Task: estimate the scalar-relativistic r2SCAN result for a two-atom system of uncharged He and Zr in free space (lowest electronic state found, positive if the Zr end is positive).
Answer: electric dipole moment μ(r = 2.2 Å) -0.72 D and electric dipole moment μ(r = 2.4 Å) -0.66 D

Task: estimate the PBE0-D3(BJ) result for gaseous ZnMeCl.
Answer: permanent dipole moment 2.52 D, E_HOMO -8.65 eV, computed HOMO–LUMO gap 7.90 eV, ZPE 96.6 kJ/mol, S°(298 K) 289 J/(mol K) and strongest infrared absorption peak, harmonic wavenumber 718 cm-1

Q: What does ωB97M-V without VV10//ωB97X-D3(BJ) give for gaseous VEtCl3 (name: trichloro(ethyl)vanadium)?
A: The total dipole moment is 2.37 D.

Q: What does scalar-relativistic r2SCAN give for a two-atom system of uncharged Ne and Sn in free space (lowest electronic state found, positive if the Sn end is positive)?
A: The electric dipole moment μ(r = 0.2 Å) is -1.28 D, the electric dipole moment μ(r = 0.25 Å) is -1.99 D, the electric dipole moment μ(r = 0.3 Å) is -2.67 D, the electric dipole moment μ(r = 0.35 Å) is -3.42 D, the electric dipole moment μ(r = 0.4 Å) is -2.27 D and the electric dipole moment μ(r = 0.45 Å) is -1.79 D.